Simulation summary

At the the Bethe-Salpeter equation (on r²SCAN's bands) level, tetragonal HfSiO4 in I4_1/amd shows a binding energy of the lowest singlet exciton by the Bethe-Salpeter equation of 1.203 eV, a height of the lowest singlet exciton above the lowest triplet of 130.6 meV and a separation of the lowest singlet from the first that isn't dark of 1 meV.
At the the Bethe-Salpeter equation (on r²SCAN's bands) level, rhombohedral Pb7SCl12 in R-3 shows a binding energy of the lowest singlet exciton by the Bethe-Salpeter equation of 0.411 eV, a height of the lowest singlet exciton above the lowest triplet of 220.9 meV, a best-polarised oscillator strength of the first bright exciton of 2.4 per nm³, a total oscillator strength of the first bright exciton of 0.81 per nm³, a separation of the lowest singlet from the first that isn't dark of 0.000 meV and a height of the first bright exciton above the lowest singlet of 0.000 meV.
According to the Bethe-Salpeter equation (on r²SCAN's bands), rhombohedral Ca3UO6 in R-3 has a binding energy of the lowest singlet exciton by the Bethe-Salpeter equation of 1.862 eV, a height of the lowest singlet exciton above the lowest triplet of 493.4 meV, a best-polarised oscillator strength of the first bright exciton of 0.2 per nm³, a total oscillator strength of the first bright exciton of 0.12 per nm³, a separation of the lowest singlet from the first that isn't dark of 1149 meV and a height of the first bright exciton above the lowest singlet of 1283 meV.
At the the Bethe-Salpeter equation (on r²SCAN's bands) level, trigonal Ba7Nb4MoO20 in P3m1 shows a binding energy of the lowest singlet exciton by the Bethe-Salpeter equation of 0.495 eV and a separation of the lowest singlet from the first that isn't dark of 372 meV.
At the the Bethe-Salpeter equation (on r²SCAN's bands) level, KDySe4 in P4/nbm shows a binding energy of the lowest singlet exciton by the Bethe-Salpeter equation of 0.257 eV and a separation of the lowest singlet from the first that isn't dark of 0.000 meV.
According to the Bethe-Salpeter equation (on r²SCAN's bands), scheelite-type CaZnF4 has a binding energy of the lowest singlet exciton by the Bethe-Salpeter equation of 2.164 eV, a height of the lowest singlet exciton above the lowest triplet of 481.6 meV, a best-polarised oscillator strength of the first bright exciton of 2.1 per nm³, a total oscillator strength of the first bright exciton of 0.71 per nm³, a separation of the lowest singlet from the first that isn't dark of 112 meV and a height of the first bright exciton above the lowest singlet of 112 meV.
According to the Bethe-Salpeter equation (on r²SCAN's bands), trigonal ordered Sn0.25Si0.75O2 in P3_221 (gap: G0W0) has a binding energy of the lowest singlet exciton by the Bethe-Salpeter equation of 1.518 eV, a height of the first bright exciton above the lowest singlet of 106 meV, a separation of the lowest singlet from the first that isn't dark of 0.000 meV, a total oscillator strength of the first bright exciton of 0.41 per nm³, a best-polarised oscillator strength of the first bright exciton of 1.2 per nm³ and a height of the lowest singlet exciton above the lowest triplet of 365.1 meV.
According to the Bethe-Salpeter equation (on r²SCAN's bands), hexagonal K3ScSi2O7 in P6_3/mmc has a binding energy of the lowest singlet exciton by the Bethe-Salpeter equation of 0.804 eV, a height of the first bright exciton above the lowest singlet of 382 meV, a separation of the lowest singlet from the first that isn't dark of 382 meV, a total oscillator strength of the first bright exciton of 0.15 per nm³ and a best-polarised oscillator strength of the first bright exciton of 0.2 per nm³.
At the the Bethe-Salpeter equation (on r²SCAN's bands) level, monoclinic Tb(SH)S in P2_1/m shows a binding energy of the lowest singlet exciton by the Bethe-Salpeter equation of 0.212 eV, a height of the lowest singlet exciton above the lowest triplet of 5.9 meV and a separation of the lowest singlet from the first that isn't dark of 184 meV.
According to the Bethe-Salpeter equation (on r²SCAN's bands), Rb2Te3 in Pnma has a binding energy of the lowest singlet exciton by the Bethe-Salpeter equation of 0.378 eV, a height of the lowest singlet exciton above the lowest triplet of 169.0 meV and a separation of the lowest singlet from the first that isn't dark of 161 meV.
According to the Bethe-Salpeter equation (on r²SCAN's bands), Na5AsSe4Br2 in Amm2 (gap: G0W0) has a binding energy of the lowest singlet exciton by the Bethe-Salpeter equation of 0.957 eV, a height of the first bright exciton above the lowest singlet of 829 meV, a separation of the lowest singlet from the first that isn't dark of 642 meV, a total oscillator strength of the first bright exciton of 0.20 per nm³, a best-polarised oscillator strength of the first bright exciton of 0.6 per nm³ and a height of the lowest singlet exciton above the lowest triplet of 265.3 meV.
According to the Bethe-Salpeter equation (on r²SCAN's bands), Ba3Zr2O7 in I4/mmm has a binding energy of the lowest singlet exciton by the Bethe-Salpeter equation of 0.408 eV, a height of the lowest singlet exciton above the lowest triplet of 5.0 meV, a best-polarised oscillator strength of the first bright exciton of 1.27 per nm³, a total oscillator strength of the first bright exciton of 0.85 per nm³, a separation of the lowest singlet from the first that isn't dark of 81 meV and a height of the first bright exciton above the lowest singlet of 126 meV.
According to the Bethe-Salpeter equation (on r²SCAN's bands), orthorhombic CsTeF5 in Pnma has a binding energy of the lowest singlet exciton by the Bethe-Salpeter equation of 2.033 eV, a height of the lowest singlet exciton above the lowest triplet of 1085.4 meV, a best-polarised oscillator strength of the first bright exciton of 2.8 per nm³, a total oscillator strength of the first bright exciton of 0.95 per nm³, a separation of the lowest singlet from the first that isn't dark of 203 meV and a height of the first bright exciton above the lowest singlet of 203 meV.
According to the Bethe-Salpeter equation (on r²SCAN's bands), scheelite-type ZrGeO4 has a binding energy of the lowest singlet exciton by the Bethe-Salpeter equation of 0.701 eV, a height of the lowest singlet exciton above the lowest triplet of 91.2 meV, a best-polarised oscillator strength of the first bright exciton of 2.5 per nm³, a total oscillator strength of the first bright exciton of 1.693 per nm³, a separation of the lowest singlet from the first that isn't dark of 0.000 meV and a height of the first bright exciton above the lowest singlet of 0.000 meV.
According to the Bethe-Salpeter equation (on r²SCAN's bands), monoclinic Ta12MoO33 in C2 has a binding energy of the lowest singlet exciton by the Bethe-Salpeter equation of 0.755 eV and a separation of the lowest singlet from the first that isn't dark of 426 meV.
According to the Bethe-Salpeter equation (on r²SCAN's bands), Y4Ga4O11 in P1 has a binding energy of the lowest singlet exciton by the Bethe-Salpeter equation of 0.467 eV, a height of the lowest singlet exciton above the lowest triplet of 473.2 meV, a best-polarised oscillator strength of the first bright exciton of 4.9 per nm³, a total oscillator strength of the first bright exciton of 1.62 per nm³, a separation of the lowest singlet from the first that isn't dark of 0.000 meV and a height of the first bright exciton above the lowest singlet of 0.000 meV.
At the the Bethe-Salpeter equation (on r²SCAN's bands) level, Sr2SnO4 in Cmce shows a binding energy of the lowest singlet exciton by the Bethe-Salpeter equation of 0.432 eV, a height of the lowest singlet exciton above the lowest triplet of 90.1 meV, a best-polarised oscillator strength of the first bright exciton of 2.0 per nm³, a total oscillator strength of the first bright exciton of 0.66 per nm³, a separation of the lowest singlet from the first that isn't dark of 165 meV and a height of the first bright exciton above the lowest singlet of 165 meV.
At the the Bethe-Salpeter equation (on r²SCAN's bands) level, monoclinic BiWSbO6 in C2 shows a binding energy of the lowest singlet exciton by the Bethe-Salpeter equation of 0.440 eV and a separation of the lowest singlet from the first that isn't dark of 133 meV.
According to the Bethe-Salpeter equation (on r²SCAN's bands), tetragonal GaVO4 in I-4 has a binding energy of the lowest singlet exciton by the Bethe-Salpeter equation of 2.468 eV, a height of the lowest singlet exciton above the lowest triplet of 267.8 meV and a separation of the lowest singlet from the first that isn't dark of 0.000 meV.
At the the Bethe-Salpeter equation (on r²SCAN's bands) level, orthorhombic CaZrO3 in Pnma (gap: G0W0) shows a binding energy of the lowest singlet exciton by the Bethe-Salpeter equation of 0.555 eV, a height of the first bright exciton above the lowest singlet of 34 meV, a separation of the lowest singlet from the first that isn't dark of 34 meV, a total oscillator strength of the first bright exciton of 1.20 per nm³, a best-polarised oscillator strength of the first bright exciton of 3.6 per nm³ and a height of the lowest singlet exciton above the lowest triplet of 68.4 meV.
At the the Bethe-Salpeter equation (on r²SCAN's bands) level, VSbO4 in Pbcn shows a binding energy of the lowest singlet exciton by the Bethe-Salpeter equation of 0.474 eV, a best-polarised oscillator strength of the first bright exciton of 2.06 per nm³, a total oscillator strength of the first bright exciton of 0.69 per nm³, a separation of the lowest singlet from the first that isn't dark of 0.000 meV and a height of the first bright exciton above the lowest singlet of 0.000 meV.
According to the Bethe-Salpeter equation (on r²SCAN's bands), LiClO4 in Cmcm has a binding energy of the lowest singlet exciton by the Bethe-Salpeter equation of 2.824 eV, a height of the lowest singlet exciton above the lowest triplet of 764.9 meV, a best-polarised oscillator strength of the first bright exciton of 4.5 per nm³, a total oscillator strength of the first bright exciton of 1.49 per nm³, a separation of the lowest singlet from the first that isn't dark of 3 meV and a height of the first bright exciton above the lowest singlet of 1207 meV.
According to the Bethe-Salpeter equation (on r²SCAN's bands), MgAl2O4 spinel (gap: HSE06) has a binding energy of the lowest singlet exciton by the Bethe-Salpeter equation of 0.602 eV, a height of the first bright exciton above the lowest singlet of 0.000 meV, a separation of the lowest singlet from the first that isn't dark of 0.000 meV, a total oscillator strength of the first bright exciton of 8.29 per nm³, a best-polarised oscillator strength of the first bright exciton of 8.3 per nm³ and a height of the lowest singlet exciton above the lowest triplet of 95.8 meV.
At the the Bethe-Salpeter equation (on r²SCAN's bands) level, HfZr3O8 in P1 shows a binding energy of the lowest singlet exciton by the Bethe-Salpeter equation of 0.650 eV, a height of the lowest singlet exciton above the lowest triplet of 50.7 meV, a best-polarised oscillator strength of the first bright exciton of 0.9 per nm³, a total oscillator strength of the first bright exciton of 0.31 per nm³, a separation of the lowest singlet from the first that isn't dark of 0.000 meV and a height of the first bright exciton above the lowest singlet of 32 meV.
According to the Bethe-Salpeter equation (on r²SCAN's bands), monoclinic NaInGe2O6 in C2/c has a binding energy of the lowest singlet exciton by the Bethe-Salpeter equation of 0.444 eV, a height of the first bright exciton above the lowest singlet of 58 meV, a separation of the lowest singlet from the first that isn't dark of 58 meV, a total oscillator strength of the first bright exciton of 0.45 per nm³, a best-polarised oscillator strength of the first bright exciton of 1.4 per nm³ and a height of the lowest singlet exciton above the lowest triplet of 98.5 meV.
According to the Bethe-Salpeter equation (on r²SCAN's bands), Be3N2 in Ia-3 has a binding energy of the lowest singlet exciton by the Bethe-Salpeter equation of 0.222 eV, a height of the lowest singlet exciton above the lowest triplet of 5.8 meV and a separation of the lowest singlet from the first that isn't dark of 222 meV.
At the the Bethe-Salpeter equation (on r²SCAN's bands) level, orthorhombic HgCrO4 in Cmcm shows a binding energy of the lowest singlet exciton by the Bethe-Salpeter equation of 0.509 eV, a height of the lowest singlet exciton above the lowest triplet of 308.2 meV, a best-polarised oscillator strength of the first bright exciton of 0.6 per nm³, a total oscillator strength of the first bright exciton of 0.20 per nm³, a separation of the lowest singlet from the first that isn't dark of 113 meV and a height of the first bright exciton above the lowest singlet of 113 meV.
At the the Bethe-Salpeter equation (on r²SCAN's bands) level, orthorhombic TiSnO4 in Cmm2 shows a binding energy of the lowest singlet exciton by the Bethe-Salpeter equation of 0.428 eV, a separation of the lowest singlet from the first that isn't dark of 428 meV and a height of the lowest singlet exciton above the lowest triplet of 27.8 meV.
According to the Bethe-Salpeter equation (on r²SCAN's bands), rhombohedral Y6WO12 in R-3 has a binding energy of the lowest singlet exciton by the Bethe-Salpeter equation of 1.125 eV, a height of the lowest singlet exciton above the lowest triplet of 225.7 meV, a best-polarised oscillator strength of the first bright exciton of 0.2 per nm³, a total oscillator strength of the first bright exciton of 0.12 per nm³, a separation of the lowest singlet from the first that isn't dark of 307 meV and a height of the first bright exciton above the lowest singlet of 401 meV.